We ran PBE0-D3(BJ)//ωB97X-D3(BJ) on the TiCl(NH<sub>2</sub>)⁺ + Cl + 2e⁻ channel in electron ionization of gaseous TiCl<sub>2</sub>(NH<sub>2</sub>) (remark: not checked against measurements) and found that its thermochemical threshold energy at 0 K is 11.95 eV.